Calculated properties

* rhombohedral Mn2ZnN in No. 160: r2SCAN partial DOS of Mn 3d states at EF per eV and Mn atom 0.38, partial DOS of Zn 3d states at EF per eV and Zn atom 0.008, partial DOS of N 2p states at EF per eV and N atom 0.10
* monoclinic K2Hg2Br5 in No. 12: r2SCAN+rVV10 partial DOS of Hg 5d states at EF per eV and Hg atom 0.002, partial DOS of Br 4p states at EF per eV and Br atom 0.048
* rhombohedral ZrNiAl2 in No. 166: r2SCAN partial DOS of Zr 4d states at EF per eV and Zr atom 0.91, partial DOS of Ni 3d states at EF per eV and Ni atom 0.41, partial DOS of Al 3p states at EF per eV and Al atom 0.20
* orthorhombic YFeNi in No. 74: r2SCAN partial DOS of Y 4d states at EF per eV and Y atom 0.58, partial DOS of Fe 3d states at EF per eV and Fe atom 0.81, partial DOS of Ni 3d states at EF per eV and Ni atom 0.38
* tetragonal Co2RuGa4 in No. 139: r2SCAN partial DOS of Co 3d states at EF per eV and Co atom 0.39, partial DOS of Ru 4d states at EF per eV and Ru atom 0.32, partial DOS of Ga 4s states at EF per eV and Ga atom 0.006, partial DOS of Ga 4p states at EF per eV and Ga atom 0.13
* monoclinic Ti3Zn4Ga2 in No. 12: r2SCAN partial DOS of Ti 3d states at EF per eV and Ti atom 1.17, partial DOS of Zn 3d states at EF per eV and Zn atom 0.015, partial DOS of Ga 4s states at EF per eV and Ga atom 0.006, partial DOS of Ga 4p states at EF per eV and Ga atom 0.11
* tetragonal Mn2TiAl in No. 123: r2SCAN partial DOS of Mn 3d states at EF per eV and Mn atom 0.38, partial DOS of Ti 3d states at EF per eV and Ti atom 0.49, partial DOS of Al 3p states at EF per eV and Al atom 0.20
* rhombohedral Mg6RhIn in No. 166: r2SCAN partial DOS of Rh 4d states at EF per eV and Rh atom 0.37, partial DOS of In 5s states at EF per eV and In atom 0.077, partial DOS of In 5p states at EF per eV and In atom 0.48
* tetragonal TiNi6Cu in No. 123: r2SCAN partial DOS of Ti 3d states at EF per eV and Ti atom 0.39, partial DOS of Ni 3d states at EF per eV and Ni atom 0.82, partial DOS of Cu 3d states at EF per eV and Cu atom 0.32
* tetragonal MnFe2Pd9 in No. 123: r2SCAN partial DOS of Mn 3d states at EF per eV and Mn atom 0.10, partial DOS of Fe 3d states at EF per eV and Fe atom 0.31, partial DOS of Pd 4d states at EF per eV and Pd atom 0.60
* tetragonal Ti5Zn2Sn in No. 139: r2SCAN partial DOS of Ti 3d states at EF per eV and Ti atom 0.85, partial DOS of Zn 3d states at EF per eV and Zn atom 0.015, partial DOS of Sn 5s states at EF per eV and Sn atom 0.009, partial DOS of Sn 5p states at EF per eV and Sn atom 0.18
* monoclinic Eu2Os2Si2B in No. 12: r2SCAN partial DOS of Eu 5d states at EF per eV and Eu atom 0.43, partial DOS of Eu 4f states at EF per eV and Eu atom 1.84, partial DOS of Os 5d states at EF per eV and Os atom 0.56, partial DOS of Si 3p states at EF per eV and Si atom 0.19, partial DOS of B 2p states at EF per eV and B atom 0.15
* tetragonal ScV4Al8 in No. 139: r2SCAN partial DOS of Sc 3d states at EF per eV and Sc atom 0.31, partial DOS of V 3d states at EF per eV and V atom 0.38, partial DOS of Al 3p states at EF per eV and Al atom 0.12
* orthorhombic Mn2Pd6Au in No. 69: r2SCAN partial DOS of Mn 3d states at EF per eV and Mn atom 0.14, partial DOS of Pd 4d states at EF per eV and Pd atom 0.51, partial DOS of Au 5d states at EF per eV and Au atom 0.16
* tetragonal LaHfPt2Al in No. 119: r2SCAN partial DOS of La 5d states at EF per eV and La atom 0.87, partial DOS of La 4f states at EF per eV and La atom 0.12, partial DOS of Hf 5d states at EF per eV and Hf atom 1.09, partial DOS of Pt 5d states at EF per eV and Pt atom 0.28, partial DOS of Al 3p states at EF per eV and Al atom 0.55
* orthorhombic NbV2Sb in No. 40: r2SCAN partial DOS of Nb 4d states at EF per eV and Nb atom 0.31, partial DOS of V 3d states at EF per eV and V atom 0.60, partial DOS of Sb 5s states at EF per eV and Sb atom 0.003, partial DOS of Sb 5p states at EF per eV and Sb atom 0.022
* cubic LaCuZnIn in No. 216: r2SCAN partial DOS of La 5d states at EF per eV and La atom 0.53, partial DOS of La 4f states at EF per eV and La atom 0.15, partial DOS of Cu 3d states at EF per eV and Cu atom 0.064, partial DOS of Zn 3d states at EF per eV and Zn atom 0.007, partial DOS of In 5s states at EF per eV and In atom 0.077, partial DOS of In 5p states at EF per eV and In atom 0.33
* tetragonal Ga3Sn5 in No. 123: r2SCAN partial DOS of Ga 4s states at EF per eV and Ga atom 0.12, partial DOS of Ga 4p states at EF per eV and Ga atom 0.35, partial DOS of Sn 5s states at EF per eV and Sn atom 0.091, partial DOS of Sn 5p states at EF per eV and Sn atom 0.43
* orthorhombic ScRuZn in No. 74: r2SCAN partial DOS of Sc 3d states at EF per eV and Sc atom 0.77, partial DOS of Ru 4d states at EF per eV and Ru atom 0.90, partial DOS of Zn 3d states at EF per eV and Zn atom 0.021
* monoclinic Ac2CoRhO6 in No. 14: r2SCAN+U partial DOS of Co 3d states at EF per eV and Co atom 0.14, partial DOS of Rh 4d states at EF per eV and Rh atom 0.88, partial DOS of Ac 6d states at EF per eV and Ac atom 0.026, partial DOS of Ac 5f states at EF per eV and Ac atom 0.010, partial DOS of O 2p states at EF per eV and O atom 0.11
* Ca2AuSn in Fm-3m: r2SCAN partial DOS of Ca 3d states at EF per eV and Ca atom 0.31, partial DOS of Au 5d states at EF per eV and Au atom 0.099, partial DOS of Sn 5s states at EF per eV and Sn atom 0.014, partial DOS of Sn 5p states at EF per eV and Sn atom 0.85
* hexagonal Zr2Co3Cu in No. 194: r2SCAN partial DOS of Zr 4d states at EF per eV and Zr atom 1.10, partial DOS of Co 3d states at EF per eV and Co atom 0.97, partial DOS of Cu 3d states at EF per eV and Cu atom 0.13
* tetragonal Sc3Ir2Ga in No. 123: r2SCAN partial DOS of Sc 3d states at EF per eV and Sc atom 0.27, partial DOS of Ir 5d states at EF per eV and Ir atom 0.52, partial DOS of Ga 4s states at EF per eV and Ga atom 0.045, partial DOS of Ga 4p states at EF per eV and Ga atom 0.19
* FePd4Cu3 in C2/m: r2SCAN partial DOS of Fe 3d states at EF per eV and Fe atom 0.89, partial DOS of Pd 4d states at EF per eV and Pd atom 0.36, partial DOS of Cu 3d states at EF per eV and Cu atom 0.11
* orthorhombic SrMg5In7 in No. 44: r2SCAN partial DOS of Sr 4d states at EF per eV and Sr atom 0.36, partial DOS of In 5s states at EF per eV and In atom 0.11, partial DOS of In 5p states at EF per eV and In atom 0.37
* Pt6CuAl in P4/mmm: r2SCAN partial DOS of Pt 5d states at EF per eV and Pt atom 0.94, partial DOS of Cu 3d states at EF per eV and Cu atom 0.44, partial DOS of Al 3p states at EF per eV and Al atom 0.14
* rhombohedral BaSn2Bi2 in No. 166: r2SCAN+rVV10 partial DOS of Ba 5d states at EF per eV and Ba atom 0.008, partial DOS of Sn 5s states at EF per eV and Sn atom 0.009, partial DOS of Sn 5p states at EF per eV and Sn atom 0.023, partial DOS of Bi 6s states at EF per eV and Bi atom 0.003, partial DOS of Bi 6p states at EF per eV and Bi atom 0.023
* B2 HoCd: r2SCAN partial DOS of Ho 5d states at EF per eV and Ho atom 1.29, partial DOS of Cd 4d states at EF per eV and Cd atom 0.024
* Fe6AlSn in P4/mmm: r2SCAN partial DOS of Fe 3d states at EF per eV and Fe atom 0.49, partial DOS of Al 3p states at EF per eV and Al atom 0.26, partial DOS of Sn 5s states at EF per eV and Sn atom 0.053, partial DOS of Sn 5p states at EF per eV and Sn atom 0.26
* orthorhombic Tb3WB7 in No. 63: r2SCAN partial DOS of Tb 5d states at EF per eV and Tb atom 0.22, partial DOS of W 5d states at EF per eV and W atom 0.30, partial DOS of B 2p states at EF per eV and B atom 0.056
* LaFeNi in Imma: r2SCAN partial DOS of La 5d states at EF per eV and La atom 0.63, partial DOS of La 4f states at EF per eV and La atom 0.11, partial DOS of Ni 3d states at EF per eV and Ni atom 0.44, partial DOS of Fe 3d states at EF per eV and Fe atom 0.77
* trigonal ScMg3Cu8 in No. 156: r2SCAN partial DOS of Sc 3d states at EF per eV and Sc atom 1.47, partial DOS of Cu 3d states at EF per eV and Cu atom 0.13